First-principles data

| formula | symmetry | case | theory | electron affinity χ [eV] |
|---|---|---|---|---|
| ClCsHRb | R3m, No. 160 | (11-20)-oriented surface, 4.5 Å thin film | HSE12s | 0.7 |